Formula & Case & Functional & Remark & Direction-averaged hole mass mh (harmonic mean) [m₀] \\
\hline
WMoSe4 & sheet, +2% biaxial strain in its plane & GFN1-xTB (tight binding) & doubtful & 0.939 \\